1. BiSbSSe2 in P2/m, #10: DFT-LDA formation energy -0.32 eV per atom
2. Y3GeC in Cmcm, #63: PET-MAD-S 1.6 (machine-learned potential) formation energy -0.70 eV per atom